Computed values

When the Pd-Fe compound PdFe8 [No. 139] is calculated with hybrid DFT (HSE06), the net magnetic moment is 2.63 μB per atom.
When HfV2S4Se2 [No. 164] is calculated with vdW-DF, the net magnetic moment is 0.23 μB per atom.
When TiV2S4Se2 [P-3m1] is calculated with rVV10+SOC, the net magnetic moment is 0.20 μB per atom.
When the tantalum manganese chromium sulfide TaMnCrS6 [No. 8] is calculated with hybrid DFT (HSE06), the net magnetic moment is 0.67 μB per atom.